Computed values

monoclinic Ni1 Sb1 Te4 (P2/m) by PBE+D3(BJ) => V/N 25.9 A^3/atom